Calculated properties

At the r²SCAN level, La2Ir5Ge4 (Fmmm) shows a lightness in the CIE L*a*b* color space of 75, an a* (CIELAB colour) of 1, a b* value of 6 and a C* (CIELAB color) of 6.

According to r2SCAN+rVV10, rhombohedral NaInBr₃ (R3, rhombohedral) has a ΔE(VB1–VB2) of 1.39 eV.

According to r²SCAN, MgSe2 (Pnnm) has a stiffness matrix element C44 of 17.5 GPa, a stiffness matrix element C55 of 19.0 GPa and a stiffness matrix element C66 of 43.1 GPa.

According to r²SCAN, SrMg3Sn2 (C2/m) has a nearest-neighbour Mg–Sn distance of 2.82 Å and a nearest-neighbour Sr–Sn distance of 3.52 Å.

At the r²SCAN level, monoclinic Sc₂Mo₄Zn₃C₃ (C2/c, monoclinic) shows a mean Bader atomic volume of scandium of 10.9 Å3, a mean Bader atomic volume of molybdenum of 14.9 Å3, a mean Bader atomic volume of zinc of 17.9 Å3 and a mean Bader atomic volume of carbon of 10.6 Å3.

At the r²SCAN level, monoclinic K₅AmMo₄O₁₆ (P2/m, monoclinic) shows a nearest-neighbour Mo–O distance of 1.73 Å, a nearest-neighbour Am–O distance of 2.32 Å and a nearest-neighbour K–O distance of 2.59 Å.

According to r2SCAN+rVV10, hexagonal K₆TcP₄ (P6₃mc, hexagonal) has a theoretical energy gap of 0.0 eV.

According to r²SCAN, orthorhombic MnFeB (Cmcm, orthorhombic) has a formation enthalpy of -0.3 eV per atom.

At the r2SCAN+U+rVV10 level, RbCuAsCl6 (C2) shows an atomic volume of 28 Å³/atom.

According to r²SCAN, SrTa2O6 (C2/m) has a me* (DOS) of 1.8 m_e, a Nc at 300 K of 5.9e+19 cm^-3, a spacing of the two lowest CBs of 0.47 eV, a hole effective mass mh* of 2.0 m_e, a mdh* of 2.9 m_e and an effective valence band density of states (300 K) of 1.3e+20 cm^-3.

At the r²SCAN level, Pt2B (Pnnm) shows a 5d-projected local density of states at the Fermi level per eV per platinum atom of 0.16 and a 2p-projected local density of states at the Fermi level per eV per boron atom of 0.15.

According to r²SCAN, hexagonal CaCu₂Zn₃ (P6/mmm, hexagonal) has a rigidity modulus of 39.5 GPa, a modulus of elasticity of 103 GPa, a Poisson's ratio ν of 0.30, a D_calc of 6.26 g/cm3, a bulk modulus of 84.2 GPa and an A^U of 0.06.

According to r²SCAN, Y2CuAu4Al3 (P-4m2) has a zz component of the Y electric-field-gradient tensor in its principal axis system of 2.85 ×10²¹ V/m², an asymmetry parameter of the electric field gradient at Y of 0.14, a zz component of the Cu electric-field-gradient tensor in its principal axis system of 0.68 ×10²¹ V/m², an asymmetry parameter of the electric field gradient at Cu of 0.00, a magnitude of e²qQ/h at the Cu site of 3.60 MHz and a frequency of the uppermost Cu NQR line of 1.80 MHz.

According to r2SCAN+rVV10, orthorhombic Rb₂SiAs₂ (Ibam, orthorhombic) has an electron effective mass me* along the c direction of 0.41 m_e, an electron effective mass along a of 0.84 m_e and an electron effective mass along b of 2.5 m_e.

At the r²SCAN level, Ta3Nb3Sn2 (Pmm2) shows an unscreened Drude plasma energy of 3.44 eV, a smallest eigenvalue of the unscreened plasma frequency tensor of 3.33 eV, a lowest volume plasmon energy Ep of 19.29 eV, a solar absorptance αs (opaque) of 42 %, a visible transmittance T_vis at a film thickness of 10 nm of 19 % and a hyperbolic spectral bandwidth Δ(ħω) of 0.00 eV.

At the r²SCAN level, monoclinic Sr₂AuGa (P2₁/m, monoclinic) shows a formation enthalpy of -0.6 eV per atom.